Simulation summary

## Ru2Ge3 (P-4c2), biaxial ε∥ = +1.5%, (001) plane
r2SCAN results
electron effective mass: 2.03 mₑ